formula & space group & system & lab value & theory & remark & γ$_{surf}$ [J/m2] \\
\hline
hcp Cd & P63/mmc & (10-10) surface, 15.2 Å film & Cd (phase not stated): mean surface energy 0.675 J/m² (563 to 573 K) & PBE & doubtful: it includes the strain energy of another functional's geometry & 0.25 \\
HfTiN$_{2}$(10$\bar{1}$0) surface & #164 & 5.3-Å-thick slab & - & r²SCAN & doubtful: it includes the strain energy of another functional's geometry & 1.77 \\
TiPtSi$_{2}$(010) surface & #31 & 16.4-Å-thick slab & - & r²SCAN & doubtful: it includes the strain energy of another functional's geometry & 1.71 \\
Ga$_{3}$Ge$_{2}$(10$\bar{1}$1) surface & #166 & 7.9-Å-thick slab & - & rev-vdW-DF2 & doubtful: it includes the strain energy of another functional's geometry & 0.54 \\
GeSnSSe(11$\bar{2}$0) surface & #160 & 4.0-Å-thick slab & - & LDA & doubtful: it includes the strain energy of another functional's geometry & 0.40 \\
La$_{3}$Sn$_{7}$(100) surface & #65 & 9.1-Å-thick slab & - & PET-OMat-S (machine-learned potential) & - & 0.67 \\
Ni$_{2}$SiGe(010) surface & #26 & 17.0-Å-thick slab & - & MACE-MPA-0 (machine-learned potential) & - & 1.86 \\
rocksalt HfN(001) surface & #225 & 4.5-Å-thick slab & - & PET-MAD-S 1.6 (machine-learned potential) & - & 1.52 \\
MgO & Fm-3m & (110) surface, 18.0 Å film & MgO (Fm-3m): mean surface energy 1.04 J/m² (powder, heat of solution) & LAK & doubtful: it includes the strain energy of another functional's geometry & 2.43 \\
Mn$_{3}$Sn(0001) surface & #194 & 6.5-Å-thick slab & - & r²SCAN & doubtful: it includes the strain energy of another functional's geometry & 0.58 \\
Ti2SiGe & P-6m2 & (11-20) surface, 7.0 Å film & - & LDA & doubtful: it includes the strain energy of another functional's geometry & 1.76 \\
ScInAlN$_{3}$(11$\bar{2}$0) surface & #156 & 6.2-Å-thick slab & - & PET-MAD-S 1.6 (machine-learned potential) & - & 2.17 \\
SrPtSi(001) surface & #198 & 6.5-Å-thick slab & - & PET-MAD-S 1.6 (machine-learned potential) & - & 1.16 \\
fluorite-type Al$_{2}$Cu(111) surface & - & 16.5-Å-thick slab & - & r²SCAN & - & 1.40 \\
NiCu$_{3}$(110) surface & #47 & 8.3-Å-thick slab & - & PBEsol & doubtful: it includes the strain energy of another functional's geometry & 1.82 \\
TiSiC$_{2}$(11$\bar{2}$0) surface & #156 & 9.7-Å-thick slab & - & LDA & doubtful: it includes the strain energy of another functional's geometry & 2.30 \\